Computed values

RuSbAs [Pmn21] by r²SCAN -> largest squared electromechanical coupling factor for thickness-shear vibration 0.0 %, maximum e_31,f 0.20 C/m2, largest energy harvesting figure of merit e_31,f²/ε 0.13 GPa
AsCaO₆Ta [#163] by r²SCAN -> position of the strongest infrared absorption band 480 cm⁻¹, integrated intensity of the strongest infrared absorption band 3081 km/mol, total infrared intensity 7854 km/mol, highest polar LO phonon frequency 736 cm⁻¹